LiOsO2Cl2 in I-4m2 by r2SCAN -> formation energy from the elements -1.29 eV per atom